Simulation summary

Compound; Method; Result
Pt(111) on cubic C(111), coincidence cell 2; r²SCAN+rVV10; shortest distance across the interface 2.09 Å
BaZnF4(010) on Y3Al5O12(110); r²SCAN+rVV10; shortest distance across the interface 1.77 Å
PtSn(10-10) on cubic ZnS(100); r²SCAN+rVV10; "shortest distance across the interface 2.55 Å; interface dipole barrier 0.00273 eV"
TiN(100) on SrCO3(001); r²SCAN+rVV10; "shortest distance across the interface 2.23 Å; interface dipole barrier 2.43 eV"